[PBEsol] Ba2MgO2Cl2 [C2/m]: polycrystalline shear wave velocity = 2.128 km/s, Debye temperature from elastic constants = 252.1 K
[PET-OMat-S (machine-learned potential)] Ga3AlInBi3Sb2 [P1]: polycrystalline shear wave velocity = 1.853 km/s, Debye temperature from elastic constants = 190.4 K
[MACE-MPA-0 (machine-learned potential)] InGaAl2As2Sb2 [P2]: polycrystalline shear wave velocity = 2.320 km/s, Debye temperature from elastic constants = 253.8 K
[SevenNet-l3i5 (machine-learned potential)] BaSr3Cu4Sb4 [C2/m]: polycrystalline shear wave velocity = 1.902 km/s, Debye temperature from elastic constants = 210.3 K
[HSE06] Ti3Ir2CoAl3 [P-62m]: polycrystalline shear wave velocity = 3.336 km/s, Debye temperature from elastic constants = 453.4 K
[MACE-MPA-0 (machine-learned potential)] Fe6BSiGe [P-6]: polycrystalline shear wave velocity = 3.252 km/s, Debye temperature from elastic constants = 489.6 K
[PBEsol] Al3As2Sb [I-4m2]: polycrystalline shear wave velocity = 2.997 km/s, Debye temperature from elastic constants = 340.2 K
[PET-OMat-S (machine-learned potential)] Ca4Ni3PtGa2 [Cm]: polycrystalline shear wave velocity = 2.367 km/s, Debye temperature from elastic constants = 289.1 K
[LDA] Sn3Si2Ge [Imm2]: polycrystalline shear wave velocity = 2.869 km/s, Debye temperature from elastic constants = 318.7 K
[PBEsol] V [Pm-3n]: polycrystalline shear wave velocity = 2.348 km/s, Debye temperature from elastic constants = 335.4 K; vs observed: V (bcc, Im-3m): transverse speed of sound 2805 m/s, or 2.805 km/s (polycrystal), Debye temperature 390 K (298 K, calorimetric)
[PBEsol+D3(BJ)] ordered AlP0.75As0.25 [P3m1]: polycrystalline shear wave velocity = 3.881 km/s, Debye temperature from elastic constants = 471.0 K
[PET-OMAD-S (machine-learned potential)] Mo3CP2 [R32]: polycrystalline shear wave velocity = 4.148 km/s, Debye temperature from elastic constants = 587.6 K
[PBEsol] Al6NP5 [P3m1]: polycrystalline shear wave velocity = 4.088 km/s, Debye temperature from elastic constants = 512.9 K
[HSE06] Sr8IrRu3 [Pm-3m]: polycrystalline shear wave velocity = 1.674 km/s, Debye temperature from elastic constants = 176.8 K
[r²SCAN] Mg2TaO3 [P-3m1]: polycrystalline shear wave velocity = 3.958 km/s, Debye temperature from elastic constants = 613.5 K
[PET-OMAD-S (machine-learned potential)] Pd4Ag4AlGa [Cmmm]: polycrystalline shear wave velocity = 2.077 km/s, Debye temperature from elastic constants = 281.0 K
[SevenNet-l3i5 (machine-learned potential)] MgCdZnSe2S [P1]: polycrystalline shear wave velocity = 1.969 km/s, Debye temperature from elastic constants = 223.9 K
[PET-OMat-S (machine-learned potential)] Sr2Ni2Ru2Si3Ge [C2]: polycrystalline shear wave velocity = 3.059 km/s, Debye temperature from elastic constants = 384.7 K
[PBEsol] RuPtAl2 [P4/mmm]: polycrystalline shear wave velocity = 3.240 km/s, Debye temperature from elastic constants = 451.0 K
[PBEsol] Sr2Li2HfSe5 [C2/m]: polycrystalline shear wave velocity = 2.105 km/s, Debye temperature from elastic constants = 243.0 K
[r²SCAN] ordered TaAs1.25P0.75 [P1]: polycrystalline shear wave velocity = 3.414 km/s, Debye temperature from elastic constants = 434.8 K
[PBEsol] Ba2La2O2S3 [C2/m] (remark: doubtful: it relaxed to a cell whose proportions differ from the given one's by over 8%): polycrystalline shear wave velocity = 2.101 km/s, Debye temperature from elastic constants = 238.0 K
[PET-OMAD-S (machine-learned potential)] Cu4TiTe2S2 [Fmm2]: polycrystalline shear wave velocity = 2.277 km/s, Debye temperature from elastic constants = 280.8 K
[PBEsol] HfGeO4 [Pmmm]: polycrystalline shear wave velocity = 3.649 km/s, Debye temperature from elastic constants = 543.1 K
[rVV10] Pt3S4TeSe [Cm]: polycrystalline shear wave velocity = 1.879 km/s, Debye temperature from elastic constants = 224.4 K
[PET-OMat-S (machine-learned potential)] MgHf3ZrZn [I4/mmm]: polycrystalline shear wave velocity = 1.860 km/s, Debye temperature from elastic constants = 222.4 K
[PBEsol] Pt2RhCu3 [P4/mmm]: polycrystalline shear wave velocity = 2.170 km/s, Debye temperature from elastic constants = 308.9 K
[PBEsol] Ga3BP4 [R3m]: polycrystalline shear wave velocity = 3.887 km/s, Debye temperature from elastic constants = 490.4 K
[PBEsol] Sc3InYN5 [Imm2]: polycrystalline shear wave velocity = 4.809 km/s, Debye temperature from elastic constants = 690.9 K
[HSE06] Co2AuCu [P4/mmm]: polycrystalline shear wave velocity = 1.882 km/s, Debye temperature from elastic constants = 263.7 K
[PBEsol] Al3P2As [I-4m2]: polycrystalline shear wave velocity = 3.912 km/s, Debye temperature from elastic constants = 467.9 K
[PBEsol] LaY3Pd4O10 [Pm]: polycrystalline shear wave velocity = 2.681 km/s, Debye temperature from elastic constants = 385.8 K